Calculated properties

Q: What does r2SCAN meta-GGA give for an O atom (bonded to 2 Ga and 1 Zn; 2.50 Å from the defect) at interstitial H (charge -1; as a hydroxyl; nearest metals Zn at 2.5 Å, In at 2.5 Å, In at 2.7 Å, Zn at 2.7 Å and Zn at 2.8 Å) in amorphous InGaZnO4 generated with a cooling rate of 270 K/ps (remark: such values missed their lab check; a learned potential made the glass; the structure isn't a minimum in HSE06; it may ionize in a larger cell; metals trap two of the electrons, and in HSE06 such forms are almost never as stable as charge +1; includes a lasting rearrangement of the glass)?
A: The quadrupole coupling C_Q of ¹⁷O is 5.13 MHz and the field-gradient asymmetry η is 0.30.

Task: estimate the rev-vdW-DF2//r²SCAN+rVV10 result for the reaction [C6H6N]* + Ru(tmm)(CO)3 → [C6H6N]Ru(tmm)(CO)2* + CO (Ru(tmm)(CO)3 = tricarbonyl(trimethylenemethane)ruthenium) at a full inhibitor layer of aniline (bound by aniline → C6H6N* + H*; 1.4 per nm²), less one molecule per cell, on dried amorphous SiO2, with strained, exposed Si and 1.4 free OH per nm² (1.45 nm² cell) (remark: not checked against measurements; an unconfirmed saddle; one patch of a glass that a learned potential made; the slab has a lower form).
Answer: transition-state energy (relative to the separated reactants) 1.51 eV and activation barrier (from the adsorbed state) 2.08 eV

Task: estimate the r²SCAN on r²SCAN+rVV10 geometries result for a free-standing (011) film of 8 cation layers cut from monoclinic (P21/c) HfO2 (1×2 cell, bare) (remark: not checked against measurements).
Answer: surface energy (mean of both faces) 1.8 J/m2, energy relative to the bulk monoclinic (P21/c) phase 509.4 meV per cation and magnitude of the difference between its faces' vacuum levels 0.00 eV

Task: estimate the r²SCAN+rVV10 result for the etch step (*Si)2(*SiH)SiH + Cl2(g) → (*Si)2SiHCl + *SiHCl (Cl2 breaking the Si-Si dimer bond) on H-terminated Si(100)-(2×1), one H per dimer atom (simulation cell with a 1.18 nm² cross-section parallel to the surface) (remark: not checked against measurements).
Answer: adsorption energy before reaction (negative if bound) -0.21 eV and reaction energy (from the separated reactants to the product) -3.49 eV

Task: estimate the r²SCAN+rVV10 result for a full inhibitor layer of 2,2,6,6-tetramethyl-3,5-heptanedione (enol) (bound by Hthd → C11H19O2* + ½ H2) on bare ruthenium(0001) (inhibitor coverage 1.9 nm⁻² (molecules), 1.57 nm² cell).
Answer: mean length of the O-Ru bonds to the surface 2.11 Å, mean length of the C-Ru bonds to the surface 2.19 Å, mean Bader charge of a molecule's largest adsorbed fragment -0.88 e and change in the cell's dipole moment from the uninhibited surface (positive if its positive end points outward) 1.56 e Å

Q: What does rev-vdW-DF2//r²SCAN+rVV10 give for the reaction thiophene → C4H4S* (with its ring open) on bare Cu(111) (0.88 nm² cell) (remark: not checked against measurements)?
A: The reaction energy (from the separated reactants to the adsorbed products) is -0.33 eV.

Task: estimate the PBEsol ΔSCF on r²SCAN+rVV10 geometries result for a Cl atom (bonded to Ge; Cl-Ge 2.37 Å; one of 2 alike) of intact adsorbed GeCl4 on Si3N4(0001) (β phase, NH2: 6.0 nm⁻², NH: 6.0 nm⁻²) (adsorbate coverage of 0.67 per nm²) (remark: not checked against measurements; a bond of the surface opens).
Answer: core-level Cl 2p3/2 binding-energy shift (relative to Cl bonded to Ge in gaseous GeCl4) -4.84 eV

Task: estimate the rev-vdW-DF2//r²SCAN+rVV10 result for α-Al2O3 (0001), hydroxylated to 15.3 bridging OH per nm², with 5.8 HCl adsorbed per nm² (simulation cell with a 1.37 nm² cross-section parallel to the surface).
Answer: shift of the vacuum level from the unmodified surface (against the potential deep in the slab) 3.19 eV

Task: estimate the HISS result for interstitial silicon (Si(i)) in 4H-silicon carbide (space group P6_3mc) (μ_tot(q = +4) = 0 μB, μ_tot(q = +3) = 1 μB, q = +3 in a metastable atomic configuration) (remark: one charge is never the lowest (negative U); an unsure charge correction; such values missed their lab check).
Answer: emission width at 0 K (electron capture at charge +4) 0.31 eV and emission width at 0 K (hole capture at charge +3) 0.46 eV

Task: estimate the rev-vdW-DF2 result for the reaction MoO2F* → MoOF* + O* on Mo(321).
Answer: Mo-O distance in the transition state (breaking bond) 2.93 Å, magnitude of the transition state's imaginary frequency (rigid slab) 199 cm-1, net Bader charge on the adsorbate in the transition state -1.86 e and zero-point correction to the forward barrier -0.03 eV

Task: estimate the ωB97M-V//ωB97X-D3(BJ) result for gaseous AlF(OH)⁻ (anion of: fluoro(hydroxo)aluminium).
Answer: ground-state spin multiplicity 1

Task: estimate the HSE06 ΔSCF result for a Si atom (bonded to 4 O at 1.59 to 1.61 Å; 6.1 Å into the amorphous SiO2 from the interface) in a stack of (001)Si/SiO2 structure (model no. 3) (remark: atoms' shifts narrowly missed their lab check; one small model of the interface; the frozen core made Si's shifts 12% too large in test molecules; includes this model's interface dipole).
Answer: core-level Si 2p binding-energy shift (relative to the mean line inside the Si) 4.04 eV